Computed values

m-HfO2(010) with TiN(001) top and bottom electrodes and 3.7 additional O atoms per nm², Hf atom (bonded to 5 O at 1.94 to 2.14 Å; 2.0 Å from the defect's centre; 3.2 Å into the monoclinic HfO2(010) from the electrode's outer plane) at an O vacancy (2.0 Å into the monoclinic HfO2(010) from the electrode's outer plane) in a stack; r2SCAN ΔSCF (remark: atoms' shifts narrowly missed their lab check; one small model of the interface; includes a wider rearrangement of the stack; atoms move off their sites; the defect has rebonded away from its first site; the oxide's binding energies are probably too high); E_B^F(Hf 4f, solid) − E_B^V(Hf 4f, HfF4 gas) -8.55 eV